| Compound | System | Functional | Remark | Result |
|---|---|---|---|---|
| a-InGaZnO$_4$ | Ga atom (bonded to 5 O; 3.27 Å from the defect) at interstitial H (charge -1; as H on metal; nearest metals Zn at 1.7 Å, Zn at 1.7 Å, In at 2.6 Å, Ga at 3.3 Å and Zn at 3.3 Å) | HSE06 on r2SCAN geometries | such values missed their lab check; a learned potential made the glass; usually not the lowest form at this charge | nuclear quadrupole coupling constant C_Q of ⁷¹Ga 13.9 MHz |
| amorphous In-Ga oxide (In:Ga = 2:1) | Ga atom (bonded to 4 O; 2.35 Å from the defect) at interstitial H (charge -1; as a hydroxyl; nearest metals Ga at 2.3 Å, In at 2.6 Å, Ga at 2.7 Å, In at 3.0 Å and Ga at 3.5 Å) | r2SCAN meta-GGA | such values missed their lab check; a learned potential made the glass; it may ionize in a larger cell; metals trap two of the electrons, and in HSE06 such forms are almost never as stable as charge +1; includes a lasting rearrangement of the glass; the sign means little, as η is near 1 | nuclear quadrupole coupling constant C_Q of ⁷¹Ga -14.1 MHz; asymmetry parameter of the nuclear quadrupole interaction 0.95 |
| In-Ga-Zn oxide (amorphous, 1:3:6 metal atomic ratio) | Ga atom (bonded to 4 O; 3.27 Å from the defect) at interstitial H (charge -1; as H on metal; nearest metals Zn at 1.6 Å, Ga at 2.4 Å, Zn at 2.8 Å, Zn at 2.9 Å and Zn at 3.0 Å) | LAK on r2SCAN geometries | such values missed their lab check; a learned potential made the glass; usually not the lowest form at this charge | nuclear quadrupole coupling constant C_Q of ⁷¹Ga 15.1 MHz |
| a-Ga$_2$O$_3$ | Ga atom (bonded to 4 O; 3.77 Å from the defect) at an O vacancy holding one H (charge -1; as H on metal; the missing O was bonded to 3 Ga; nearest metals Ga at 1.3 Å, Ga at 1.8 Å, Ga at 2.5 Å, Ga at 3.0 Å and Ga at 3.1 Å) | LAK on r2SCAN geometries | such values missed their lab check; a learned potential made the glass; metals trap two of the electrons, and in HSE06 such forms are almost never as stable as charge +1 | nuclear quadrupole coupling constant C_Q of ⁷¹Ga 11.9 MHz |
| amorphous In-Ga-Zn oxide (In:Ga:Zn = 1:3:2) | Ga atom (bonded to 4 O; to 5 O without the defect; 3.79 Å from the defect) at an O vacancy holding one H (charge +1; as H on metal; the missing O was bonded to 2 Ga and 1 Zn; nearest metals Ga at 2.0 Å, Ga at 2.0 Å, Zn at 2.9 Å, Ga at 3.2 Å and Ga at 3.3 Å) | HSE06 on r2SCAN geometries | such values missed their lab check; a learned potential made the glass | nuclear quadrupole coupling constant C_Q of ⁷¹Ga 25.7 MHz |
| amorphous In-Ga-Zn oxide (In:Ga:Zn = 1:2:1) | Ga atom (with a share of the trapped electrons; neighbours O at 1.89, 1.94 and 1.95 Å; nearest metal In at 2.81 Å; 1.81 Å from the defect) at an O vacancy holding one H (charge -1; as H on metal; the missing O was bonded to 1 In, 2 Ga and 1 Zn; nearest metals Ga at 1.8 Å, In at 2.0 Å, In at 2.2 Å, Zn at 2.5 Å and In at 3.2 Å) | LAK on r2SCAN geometries | such values missed their lab check; a learned potential made the glass; the structure isn't a minimum in HSE06; metals trap two of the electrons, and in HSE06 such forms are almost never as stable as charge +1 | nuclear quadrupole coupling constant C_Q of ⁷¹Ga -20.0 MHz; asymmetry parameter of the nuclear quadrupole interaction 0.53 |